DFT results

| formula | symmetry | case | theory | remark | result |
|---|---|---|---|---|---|
| Ta4VMn5 | #123 | - | hybrid DFT (HSE06) | - | density of electronic states g(E) within roughly 0.2 eV on either side of the Fermi level 0.182 states/eV per atom |
| Heusler ScPd2Sn | #225 | Ta dopant on a Sc site (Ta_Sc), 1 in 8 | DFT (r2SCAN) | - | density of electronic states g(E) within roughly 0.4 eV on either side of the Fermi level 0.430 states/eV per atom |
| GdHg | - | (110) film, about 13 Å thick, with Lu for the outermost Gd | DFT (r2SCAN) | - | E_vac − EF 3.81 eV |
| In4Ga3P6As | #44 | neutral In vacancy defect (Vac_In) (site 2 of 4), 28-atom cell | DFT (LDA) | doubtful | net magnetic moment of the simulation cell (spin only) 0.448 μ_B; maximum site-projected spin moment 0.111 μ_B |
| Ti3Ta3Ge4 | #5 | As dopant on a Ge site (As_Ge) (site 2 of 3), 1 in 12 | DFT-PBEsol | - | density of electronic states g(E) within roughly 0.4 eV on either side of the Fermi level 0.390 states/eV per atom |
| InTaO4 (indium orthotantalate) | #12 | - | N12 | - | computed band gap 3.68 eV |
| Ca3Ni4Si4N3 | #139 | Al dopant on a Si site (Al_Si) (site 1 of 2), 25% Al | PBEsol+DMFT | - | largest persistent d-electron local moment in the paramagnet 0.030 μ_B; largest instantaneous d-shell moment m_inst 0.974 μ_B |
| double perovskite MgLa2IrO6 | - | (0 1 0) surface, 8.4 Å film | MACE-MPA-0 (machine-learned potential) | - | surface energy γ 1.11 J/m2 |
| IrBiSb | #14 | (1 0 0) surface, 6.1 Å film | SevenNet-0 (machine-learned potential) | - | surface energy γ 0.45 J/m2 |
| RbBS3 | #14 | (0 0 1) surface, 5.6 Å film | hybrid DFT (HSE06) | - | ionization energy 5.34 eV |
| Ti2Pd3 | #12 | Mg dopant on a Pd site (Mg_Pd) (next to 7 Pd and 5 Ti), 1 in 18 | DFT-PBEsol | - | lattice parameter a 4.713 Å; length of lattice vector b 14.14 Å; unit cell dimension c 4.552 Å; average nearest-neighbor distance at the 12-coordinate dopant site 2.801 Å; relative variation of the volume per atom 0.651 % |
| Sc2Ag2HfZrS8 | #12 | - | LC-ωPBE | doubtful: it includes the strain energy of another functional's geometry | mixing energy relative to ScAgZrS4 and ScAgHfS4 in the Imma structure 0.051 meV/atom |